{"formula": "C on Si's site near the interface of nitrided SiO2 on the polar faces of 4H-SiC", "case": "0.7 Å deep on the 4H-SiC side of interface 1, nitrided SiO2/Si-face 4H-SiC(0001)", "xc": "TASK", "remark": "one site in one model; one charge is only metastable; the same calculation in HSE06 missed its lab check", "ε(+2/+1) − E_VBM, 4H-SiC [eV]": -0.61}
{"formula": "monoclinic zirconia", "sg": "#14", "case": "Zr-site La complexed with Zr-site Ga, defect charge -1, electron spin 1/2, point symmetry ~C1", "xc": "PBEsol on HSE06 geometries", "remark": "this charge is never the stable one", "N↑ − N↓ summed over all Ga atoms [electrons]": 0.00, "N↑ − N↓ summed over all La atoms [electrons]": 0.02, "N↑ − N↓ summed over all O atoms [electrons]": 1.00, "N↑ − N↓ summed over all Zr atoms [electrons]": -0.02}
{"formula": "V_O near the interface of amorphous Al2O3 deposited on monolayer MoS2", "case": "d = 4.4 Å from interface 1 into a-Al2O3, local coordination 3 × Al", "xc": "HSE06+D3(BJ)", "remark": "one site in one model; this method missed its lab check", "isotropic part of the 27Al hyperfine tensor at the atom with the largest spin, charge state +1 [MHz]": 396.3}
{"formula": "boron nitride", "sg": "#216", "case": "missing N atom, spin state with total moment 1 μB for defect charge +2 and 0 μB for defect charge +1", "xc": "DD-r²SCAN", "(+2/+1) CTL above the VBM [eV]": 1.14, "(+2/+1) CTL below the CBM [eV]": 5.54}
{"formula": "the gas-phase oxidative addition Ru(CH2CHCH2)2 + SiH2Cl2 → Ru(CH2CHCH2)2(SiH2Cl)Cl", "xc": "ωB97X-D3(BJ)", "remark": "a species has a lower, rearranged form", "ΔS_rxn at 298 K and 1 bar [J/(mol K)]": -184.9, "change in zero-point energy on reaction [kJ/mol]": 12.8}
{"formula": "O-deficient site (V_O) with added S close to the a-HfO2/a-SiO2 interface", "case": "0.3 angstroms inside the HfO2 (amorphous) from interface 1", "xc": "TASK", "remark": "one site in one model; a metastable level in HSE06; the passivant doesn't stay bonded at the defect; includes a wider rearrangement of the stack; an unsure charge correction; the same calculation in HSE06 missed its lab check", "thermodynamic transition level ε(+6/+5) relative to the valence band maximum of amorphous HfO2 [eV]": 3.16}
{"formula": "short-circuited TiN(111)/Pca2_1-HfO2(001)/TiN(111) heterostructure with each electrode terminated by its Ti plane", "case": "8 cation planes thick, rock-salt TiN strained to fit the film, abrupt single-domain model, polarization counted from cubic fluorite, with 1/2 O removed and 1/2 F added for each outermost cation at its top interface, polarized away from the top interface, planes counted from the interface that the polarization points away from", "xc": "r²SCAN+rVV10", "remark": "not checked against measurements", "layer-averaged cation Bader charge (cation layer 7) [e]": 2.64, "layer-averaged cation Bader charge (cation layer 8) [e]": 1.90}
{"formula": "bare Ta(110) substrate", "case": "ordered monolayer of the carboxylic acid C3H6O2 (R-COOH → RCOO* + ½ H2, R = ethyl), 4.35 molecules per square nanometre, with 1 in the computational cell", "xc": "BEEF-vdW on rev-vdW-DF2 geometries", "remark": "not checked against measurements", "surface work function prior to functionalisation [eV]": 5.01}
{"formula": "a-InGaZnO (In:Ga:Zn = 3:1:1)", "case": "O atom (bonded to 1 In and 2 Ga at 1.96 to 2.11 Å), defect-free quenched configuration #8", "xc": "HSE06 on r²SCAN geometries", "remark": "such values missed their lab check; a learned potential made the glass", "nuclear quadrupole coupling constant C_Q of ¹⁷O [MHz]": 4.62}
{"formula": "wurtzite gallium nitride", "case": "missing Ga atom complexed with Ga-site Fe, spin state with total moment 5 μB for defect charge -1 and 6 μB for defect charge -2", "xc": "HISS", "remark": "may be a broken-symmetry spin state; the spin is unsure; such values missed their lab check", "photon energy of vertical emission on electron capture at charge -1, if radiative [eV]": 1.30, "vertical photoionization energy for electron emission from charge state -2 [eV]": 2.44, "vertical PL energy, valence band hole captured by the defect at q = -2 [eV]": 1.62, "vertical optical ionization energy, hole to the valence band, initial charge state -1 [eV]": 2.76}
{"formula": "adsorbate-free W(110)", "case": "band of the Mo-C stretch of C bonded to Mo and O (mixed with the skeletal bend at C bonded to Mo and O; 2 modes per cell) at the reacting site after the step Mo(CO)6 → Mo(CO)5* + CO*, supercell cross-section 1.1 nm²", "xc": "r²SCAN+rVV10", "remark": "such values missed their lab check in r2SCAN+rVV10; the product may have lower forms", "ν̃_harm of the band's lowest-wavenumber component [cm-1]": 413, "harmonic wave number of the uppermost mode in the band [cm-1]": 440}
{"formula": "Ia-3 phase of In2O3 in which iodine substitutes for 4.17% of the oxygen atoms (1.9×10²¹ dopants per cm³)", "case": "periodic neutral impurities, r2SCAN lattice of the undoped host, spin-orbit coupling neglected", "xc": "r2SCAN", "remark": "the same calculation in HSE06 missed its lab check", "theoretical doping-induced band gap change between the host-like band edges [eV]": 0.129}
{"formula": "HfO2 (polar orthorhombic, No. 29) doped with Al and W on 6.25% and 3.12% of the cation sites respectively", "case": "0 GPa, one Hf29Al2WO64 quasirandom supercell, spatially uniform +P to −P switching, cross-plane oxygen motion through Pbcm", "xc": "LDA", "remark": "not checked against measurements", "polarisation switching barrier [meV per formula unit]": 159.0, "reaction energy of polarization switching, E_final − E_initial, without dopant rearrangement [meV per formula unit]": 10.5, "half the switched polarization along c [μC/cm²]": 72.8}
{"formula": "V_O–Cl pair near the amorphous HfO2/1L WS2 heterointerface", "case": "1.1 angstroms inside the HfO2 (amorphous) from interface 1", "xc": "HSE06+D3(BJ)", "remark": "one site in one model; shallow levels aren't counted", "charge state of lowest formation energy for EF from Ev to Ec of monolayer WS2 [e]": 1}
{"formula": "the reaction Mo(acac)2* → Mo(CH3C(O)CHC(CH2)O)(acac)* + H* on Mo(111)", "case": "acac: acetylacetonate", "xc": "RPBE//rev-vdW-DF2", "remark": "this method puts whole depositions too far uphill", "ΔE_rxn (species adsorbed separately) [eV]": -0.17}
{"formula": "reaction Sc(Me-amd)Cp2* → Sc(cyclo[CCHCHCHCH])(Me-amd)(Cp)* + H* on Al/Sc-terminated Al3Sc(111) precovered with 2.0 Me-amd per nm²", "case": "2.03 nm² cell, Me-amd: N,N'-dimethylacetamidinate", "xc": "rev-vdW-DF2", "breaking C-H bond distance at the TS [Å]": 1.72, "abs(ν_imag) at the TS, rigid slab [cm-1]": 1002, "Bader charge on the adsorbate in the transition state (net) [e]": -0.97, "change in forward activation energy on including zero-point energy [eV]": -0.20}
{"formula": "In-Zn-O in the amorphous phase (In:Zn at. ratio 2:1)", "case": "Zn atom (bonded to 5 O at 2.02 to 2.12 Å), defect-free quenched configuration #7", "xc": "HSE06 on r²SCAN geometries", "remark": "such values missed their lab check; a learned potential made the glass", "⁶⁷Zn quadrupole coupling constant (C_Q) [MHz]": 18.4}
{"formula": "zinc-blende gallium antimonide", "sg": "#216", "case": "interstitial H complexed with a missing Ga atom, lowest-energy structure taken separately for each charge", "xc": "DD-r²SCAN", "remark": "not checked against measurements", "ΔV_rel (q = -1, EF = EV) [Å^3]": -11.5, "relaxation volume ΔV_rel of the -1 charge state, Fermi energy at the conduction band edge [Å^3]": -34.7, "lower bound over defect orientations of the formation energy change per unit tensile biaxial strain in the (001) plane, charge -1, Fermi level at VBM [meV/%]": 20, "upper bound over defect orientations of the formation energy change per unit tensile biaxial strain in the (001) plane, charge -1, Fermi level at VBM [meV/%]": 58, "strain derivative of the defect formation energy for uniaxial stress along [110] (tensile strain positive), charge state -1, EF at the VBM, minimum over defect orientations [meV/%]": -6, "formation energy change per unit tensile strain under [110] uniaxial stress, highest value over orientations, q = -1, EF at the valence band maximum [meV/%]": 48}
{"formula": "Q³ α-cristobalite SiO2(101) surface (4.9 SiOH nm⁻²)", "case": "band of the C-C stretch of CH2 bonded to two C (mixed with the bend of CH bonded to two C and Ir; 2 modes per cell) at the reacting site after the step O-H* + Ir(MeCp)(chd) → O-Ir(chd)* + MeCpH (chd = 1,3-cyclohexadiene), supercell cross-section 1.6 nm²", "xc": "rev-vdW-DF2", "remark": "not checked against measurements; the product may have lower forms", "infrared intensity I⊥ (per cell, field perpendicular to the surface plane) [km/mol]": 7.1}
{"formula": "Si2N2O", "sg": "Cmc21", "case": "Mn on Si's site, net spin 2 μB at charge +1 and 3 μB at charge 0", "xc": "HSE06 + one-dimensional multiphonon theory", "remark": "such values missed their lab check badly, and real capture can be far faster", "direct multiphonon-emission cross section for valence-band hole capture at 300 K, q = 0 [cm²]": 1.4e-15, "direct multiphonon-emission cross section for valence-band hole capture at 150 K, q = 0 [cm²]": 2e-15, "direct multiphonon-emission cross section for valence-band hole capture at 450 K, q = 0 [cm²]": 1e-15, "Cp (300 K, direct multiphonon capture, defect charge q = 0 before capture) [cm³/s]": 1e-08, "activation energy of the hole capture cross section near 300 K for charge state 0 [eV]": -0.02}
{"formula": "surface reaction CH3NCH(ads) + O(ads) → CH3NC(ads) + OH(ads) on Ni(111)", "xc": "r²SCAN+rVV10//rev-vdW-DF2", "remark": "the same calculation in rev-vdW-DF2 missed its lab check", "Ea relative to separately adsorbed reactants [eV]": 1.34}
{"formula": "H_i defect in amorphous In-Ga-Zn oxide, cation ratio In:Ga:Zn = 1:1:2", "case": "simulation cell of 162 atoms, sample ID 1", "xc": "r²SCAN + transition-state theory", "remark": "a learned potential made the glass; not checked against measurements", "DH/DD at 100 °C": 2.4}
{"formula": "4H-SiC(000-1) with one H on each top C atom", "case": "etch step (*Si)3CH + Cl(g) → (*Si)3C• + HCl(g) (Cl• taking H), 0.98 nm^2 surface supercell", "xc": "r²SCAN+rVV10", "remark": "on the hexagonally stacked one of this polytype's two terraces; without the halogen atom's spin-orbit coupling", "ΔZPE of reaction (separated reactants → separated products) [eV]": -0.11}
{"formula": "ClF3 on amorphous HfO2 bearing 6.7 nm⁻² F", "case": "undissociated, 0.84 molecules/nm²", "xc": "HSE06-D3//r²SCAN+rVV10", "remark": "not checked against measurements; partly dissociated, with a bond stretched by over 18%; one small patch, and a learned potential made the glass; the surface is metastable, as it has a lower form; at best metastable, as a reacted form is lower in r2SCAN+rVV10", "E_slab+ads − E_slab − E_ads,free [eV]": -0.91}